DFT results

a-Si:H with 10 at.% H (H$_{12}$Si$_{108}$ model), reaction Si-H + HF → Si-F + H2 of one molecule with one Si-H bond, at one 1.5 Å bond picked for a low product, with the attacked Si bonded to 1 H and 3 Si, and the leaving H to 1 Si by rev-vdW-DF2 on r2SCAN+rVV10 geometries (remark: not checked against measurements; a learned potential made the glass; some cells of the glass have a lower form) => energy of the molecular precursor state relative to the gas-phase molecule plus the empty glass -0.30 eV
wurtzite ZnO with a Mg cation site fraction of 50% and every dopant column along c fully occupied, unstrained Zn$_{24}$Mg$_{24}$O$_{48}$ supercell by HSE (remark: not checked against measurements) => c-axis longitudinal speed of sound under open-circuit conditions 7.12 km/s
one Cu atom on a free-standing 1H-WS$_{2}$ sheet missing one complete WS_6 trigonal prism, adsorption geometry, 74-atom sheet under periodic boundary conditions by HSE06+rVV10 on r2SCAN+rVV10 geometries => HOMO energy referenced to vacuum at the atom-bearing face -5.96 eV, LUMO energy referenced to vacuum at the atom-bearing face -5.38 eV
gaseous dicobalt hexacarbonyl tert-butylacetylene (CCTBA), C atom (bonded to 4 C), molecule in isolation by PBEsol ΔSCF on r2SCAN+rVV10 geometries => C 1s photoelectron peak position on a vacuum-referenced binding-energy scale calibrated with one experimental line 291.31 eV, C 1s CLS relative to C coordinated to 4 H in an isolated CH$_{4}$ molecule 0.47 eV
reaction of the F⁻ anion with Si(OH)$_{3}$–OSiH$_{3}$ (model compound for SiO$_{2}$) that cleaves the Si–O linkage in water, 6 added explicit waters, c(etchant) = 1 mol/L, along the associative path by PBE0-D3(BJ)/SMD//B3LYP-D4 (remark: this method missed its lab check) => free energy of the pre-reaction complex with respect to the isolated reactants at 25 °C -5.0 kJ mol⁻¹, Gibbs energy of activation Δ‡G for TS1 measured from the isolated reactants (formation of the Si-F bond, 25 °C) 36.9 kJ mol⁻¹, Gibbs free energy of the intermediate (adduct) relative to the separated reactants at 25 °C 17.2 kJ mol⁻¹, G$_{rel}$(TS2) at 25 °C (Si–O bond rupture, isolated reactants = 0) 56.8 kJ mol⁻¹, ΔG of the product complex vs. separated reactants (25 °C) 12.4 kJ mol⁻¹
conversion of [TaO(OH)$_{3}$(H$_{2}$O)$_{2}$] to [TaO(NH$_{3}$)(OH)$_{3}$(H$_{2}$O)] in water with uptake of NH$_{3}$ and release of H$_{2}$O by ωB97M-V/SMD//B3LYP-D4 with 12 explicit outer waters (remark: not checked against measurements, and ωB97M-V/SMD's mean absolute error on binding constants is 1.8 log units) => log K$_{eq}$ at 25 °C 3.5, standard molar Gibbs energy of reaction at 25 °C -19.9 kJ mol⁻¹
gas-phase reaction AlH2(SiH3) → AlH2 + SiH3 by ωB97M(2)//PBE0-D3(BJ) (remark: not checked against measurements) => bond dissociation energy at 298 K (as an enthalpy) 291.6 kJ mol⁻¹
an O vacancy in amorphous In-Ga-Zn oxide (In:Ga:Zn = 2:1:3), mean over samples by r2SCAN + transition-state theory (remark: a learned potential made the glass; not checked against measurements) => activation energy of the defect diffusion coefficient, charge +2, 100–400 °C 1.34 eV
amorphous InGaZnO$_{4}$ quenched at 270 K/ps, Ga atom (bonded to 4 O; 3.58 Å from the defect) at an O vacancy (charge +2; the missing O was bonded to 1 In, 1 Ga and 1 Zn; nearest metals In at 2.6 Å, Zn at 2.7 Å, Zn at 2.8 Å, Ga at 2.9 Å and In at 3.1 Å) by r²SCAN (remark: such values missed their lab check; a learned potential made the glass; includes a lasting rearrangement of the glass) => ⁷¹Ga QCC (C_Q) 21.2 MHz, asymmetry parameter of the nuclear quadrupole interaction 0.15
indium(III) phosphide, phosphorus self-interstitial (P$_\text{i}$), ground-state structure at each charge state q by r²SCAN => V$_{rel}$ (q = 0) 23.7 Å3, min. slope of formation energy vs. (001) biaxial tensile strain across orientational variants of the defect, charge 0 -106 meV/%, maximum dE_f/dε over defect orientations for biaxial tensile strain in the (001) plane, charge state 0 -63 meV/%, strain derivative of the defect formation energy for uniaxial stress along [110] (tensile strain positive), charge state 0, minimum over defect orientations -77 meV/%, dE_f/dε for uniaxial stress ∥ [110] (ε > 0 in tension, q = 0, max. over orientations) 6 meV/%
beta-silicon nitride, phosphorus–oxygen complex (P$_\text{Si}$–O$_\text{i}$), charge 0, spin 1/2, about Cs symmetry, nucleus: O with 1 P at 1.49 Å, part of the defect, 4.48 Å from the atom with the most spin by r2SCAN on HSE06 geometries => nuclear quadrupole coupling constant of ¹⁷O -4.66 MHz, spin density integrated over the atom's Voronoi cell 0.000 electrons
the gas-phase dissociative ionization e⁻ + Zn(SiCl3)Cl → ZnCl + SiCl3⁺ + 2 e⁻ by r2SCAN-D4//ωB97X-D3(BJ) (remark: not checked against measurements) => 0 K thermochemical limit for the reaction 10.86 eV
Ti_Mo–V_Te complex in free-standing monolayer 2H-MoTe$_{2}$ by HSE (remark: may be a broken-symmetry spin state; such sites, shapes and spins missed their lab check) => total spin magnetisation (q = 0) 2 μ_B
gaseous GeCl2(C2H4)⁺, doublet, cation of: dichloro(ethylene)germanium by ωB97X-D3(BJ) => Hirshfeld charge on Ge 0.54 e, Hirshfeld charge on each Cl atom 0.00 e, Hirshfeld charge of the ethene ligand 0.46 e, net Hirshfeld spin population at the Ge site 0.48, Hirshfeld spin population ρ$_{spin}$ of each Cl 0.14, Hirshfeld spin population on the ethylene ligand 0.24
Li$_{5}$In$_{4}$ intermetallic in #164, geometry optimized at the r²SCAN level by r2SCAN + SOC + Boltzmann transport with a constant mean free path (remark: the same calculation in r2SCAN missed its lab check) => ordinary R$_{H}$ at 295 K (H ∥ a, low-field limit, negative if electron-like) 5.37 ×10⁻¹⁰ m³/C, initial slope dρ_H/dB of the ordinary Hall resistivity at 295 K for B ∥ c (negative if electron-like) 12.4 ×10⁻¹⁰ m³/C, orientationally averaged weak-field ordinary Hall coefficient at 295 K 7.72 ×10⁻¹⁰ m³/C
oxygen vacancy (V_O) in amorphous indium gallium zinc oxide with In:Ga:Zn = 3:1:1, mean value over samples by HISS + transition-state theory with r2SCAN prefactors (remark: a learned potential made the glass; not checked against measurements) => log₁₀ D$_{eff}$ (cm² s⁻¹) at 100 °C, accounting for trapping in charge state 0, with the Fermi level at the conduction-band minimum -22.0, log₁₀ D$_{eff}$ (cm² s⁻¹) at 200 °C, accounting for trapping in charge state 0, with the Fermi level at the conduction-band minimum -17.5, log₁₀ D$_{eff}$ (cm² s⁻¹) at 300 °C, accounting for trapping in charge state 0, with the Fermi level at the conduction-band minimum -14.6, log₁₀ D$_{eff}$ (cm² s⁻¹) at 400 °C, accounting for trapping in charge state 0, with the Fermi level at the conduction-band minimum -12.6
Al(acac)(CH$_{3}$)$_{2}$(ads) on Rh(111), acac: acetylacetonate by optB88-vdW//rev-vdW-DF2 (remark: the same calculation in rev-vdW-DF2 missed its lab check on binding energies; a bond is so stretched that an adsorbate may be little more than its pieces; some starts fell apart, so it may be short-lived) => Gibbs adsorption energy within the harmonic approximation at 200 °C and 10 Pa -0.48 eV, Gibbs adsorption energy within the harmonic approximation at 300 °C and 10 Pa -0.14 eV, Gibbs adsorption energy within the harmonic approximation at 400 °C and 10 Pa 0.20 eV
gaseous Al(C2H5)I2 by PBE0-D3(BJ) => electric dipole moment 1.84 D, HOMO energy level -7.60 eV, calculated HOMO–LUMO separation 6.15 eV, zero-point vibrational energy 175.1 kJ mol⁻¹, standard entropy S° at 298 K 403 J/(mol K)
CH2CC adsorbed on Sc/Si-terminated ScSi(010) (axes c < a < b) by rev-vdW-DF2 => sum of net atomic Bader charges over the adsorbate -2.08 e, work function shift on adsorption at 1 adsorbate per 1.16 nm² 0.44 eV, highest-frequency harmonic mode of the adsorbate 3036 1/cm
3C-silicon carbide, diffusion of silicon-site nitrogen via silicon vacancies, path: the lowest for long-range travel, charge -1 by HSE (remark: a rival form or path lies close; not checked against measurements) => lowest principal component of the activation elastic dipole tensor, transition state minus the orientation average of the ground state (positive if the crystal expands) -11.8 eV, intermediate principal value of the saddle-point elastic dipole tensor relative to the orientation-averaged ground state (positive = expansive) 19.1 eV, highest principal value of the activation elastic dipole tensor (saddle point minus orientation-averaged ground state, positive for expansion) 32.8 eV
amorphous In-Zn oxide (In:Zn = 2:1), H on metal at an O vacancy holding one H (charge -1; with two electrons trapped on metals) by LAK on r2SCAN geometries (remark: such values missed their lab check, which had only other elements; a learned potential made the glass; most sites may ionize in a larger cell; some sites aren't minima in HSE06; most sites include a lasting rearrangement of the glass; most sites are probably less stable than at charge +1) => site-averaged ²H NMR quadrupolar coupling magnitude C_Q (4 sites) 0.058 MHz, smallest absolute ²H quadrupole coupling constant C_Q among 4 sites 0.054 MHz, ²H nuclear quadrupole coupling constant C_Q (absolute value, maximum over 4 sites) 0.064 MHz, site-to-site variation in the absolute ²H quadrupole coupling constant C_Q (1σ, 4 sites) 0.005 MHz
gas-phase reaction BH3 + NH3 → BH2(NH2) + H2 by r2SCAN-D4//PBE0-D3(BJ) (remark: not checked against measurements; the barrier from the reactants' complex may be much higher) => one-step enthalpic barrier at 298 K, measured from the isolated reactants 8.2 kJ mol⁻¹
the gas-phase reaction GeMe2(NH2)2 → GeMe2(NH2) + NH2 by a collision-limit estimate on ωB97M(2)//PBE0-D3(BJ) (remark: not checked against measurements) => log10 of the upper limit to the high-pressure-limit rate constant (s⁻¹) at 200 °C -22.4, log10 of the upper limit to the high-pressure-limit rate constant (s⁻¹) at 300 °C -15.2, log10 of the upper limit to the high-pressure-limit rate constant (s⁻¹) at 400 °C -10.2
gas-phase dissociative ionization e⁻ + SiH3(SMe) → SiH3⁺ + SMe + 2 e⁻ by CCSD(T)//ωB97X-D3(BJ) (remark: not checked against measurements) => 0 K thermochemical limit for the reaction 11.65 eV
HfI$_{4}$···SiH(NH$_{2}$)$_{3}$ reactant complex on the gas-phase pathway to HfHI$_{3}$ + SiI(NH$_{2}$)$_{3}$, singlet; second reactant: a molecular model of a hydride on nitride; surface modeled: silicon nitride by ωB97M-V//ωB97X-D3(BJ) (remark: not checked against measurements) => ΔH(298 K) relative to separated reactants -94.4 kJ mol⁻¹
amorphous mixed oxide of indium, gallium and zinc in the atomic proportions 1:4:1, Ga atom (neighbours O at 1.82, 1.83 and 1.93 Å; nearest metal Ga at 2.89 Å; 1.74 Å from the defect) with the most spin in its sphere at an O vacancy (charge +1; the missing O was bonded to 3 Ga; nearest metals Ga at 1.7 Å, Ga at 1.9 Å, Ga at 2.6 Å, Zn at 3.4 Å and Ga at 3.4 Å) by HSE06 on r2SCAN geometries (remark: a learned potential made the glass; this form is never the stable one in HSE06) => s-like net spin within the atom's PAW radius 0.074 electrons, on-site p spin magnetisation within the PAW radius 0.099 electrons, n$_{d}$↑ − n$_{d}$↓ in the atom's PAW sphere 0.012 electrons
amorphous mixed oxide of indium, gallium and zinc in the atomic proportions 1:1:2, In atom (neighbours O at 2.10, 2.14, 2.20, 2.26, 2.27 and 2.31 Å; nearest metal Zn at 3.28 Å; 4.74 Å from the defect) at an O vacancy (charge +1; the missing O was bonded to 1 In, 1 Ga and 2 Zn; nearest metals Ga at 1.7 Å, Zn at 2.2 Å, In at 2.4 Å, Zn at 2.9 Å and Ga at 3.2 Å) by r²SCAN (remark: a learned potential made the glass; this form is never the stable one in HSE06) => s-like net spin within the atom's PAW radius 0.002 electrons, on-site p spin magnetisation within the PAW radius 0.002 electrons, n$_{d}$↑ − n$_{d}$↓ in the atom's PAW sphere 0.001 electrons
clean tungsten (110) surface, ordered monolayer of the carboxylic acid C3H6O2 (R-COOH → RCOO* + ½ H2, R = ethyl) by rev-vdW-DF2 (remark: not checked against measurements; a small difference, which magnifies errors) => grafting energy per additional molecule between grafting densities of 4.04 and 4.72 nm⁻² (negative = favourable) -2.6 eV
amorphous mixed oxide of indium, gallium and zinc in the atomic proportions 3:1:2, O atom (bonded to 2 In and 2 Zn at 2.01 to 2.19 Å), pristine, quenched model 6 by HSE06 on r2SCAN geometries (remark: such values missed their lab check; a learned potential made the glass) => ¹⁷O C_Q 2.40 MHz
monoclinic ZrO2 in P21/c, Rh on Zr's site, net spin 1 μB at charge -4 and 0 μB at charge -5, in a metastable form at charge -4 by HISS (remark: one charge is never the lowest (negative U); it has rearranged away from the named sites; a lower electronic state was found; one vibration describes it poorly; such values missed their lab check) => mean number of phonons emitted (Huang–Rhys factor) on relaxing in charge state -4 from the charge -5 geometry 58, ħΩ (charge -4, -4/-5 configuration coordinate) 16 meV, mean number of phonons emitted (Huang–Rhys factor) on relaxing in charge state -5 from the charge -4 geometry 86, ħΩ (charge -5, -4/-5 configuration coordinate) 20 meV
bare Ru(0001), reaction [C2H3O2]* + Ru(EtCp)2 → EtCp* + [C2H3O2]Ru(EtCp)* (Ru(EtCp)2 = bis(ethylcyclopentadienyl)ruthenium) at a full inhibitor layer of acetic acid (bound by AcOH → C2H3O2* + ½ H2; 7.6 per nm²), 1.57 nm² cell, gas at 10 Pa by transition-state theory on rev-vdW-DF2//r2SCAN+rVV10 (remark: not checked against measurements; from a constrained structure, not a true saddle; its electronic state is in doubt; with estimated vibrations) => log10 of the surface reaction rate constant relative to the adsorbed state, k in s⁻¹, T = 250 °C -65.5
amorphous mixed oxide of indium, gallium and zinc in the atomic proportions 2:1:2, Ga atom (bonded to 5 O; 3.94 Å from the defect) at interstitial H (charge +1; as a hydroxyl; nearest metals In at 2.5 Å, Zn at 2.7 Å, In at 2.8 Å, Ga at 2.9 Å and In at 3.1 Å) by LAK on r2SCAN geometries (remark: such values missed their lab check; a learned potential made the glass) => ⁷¹Ga QCC (C_Q) 12.1 MHz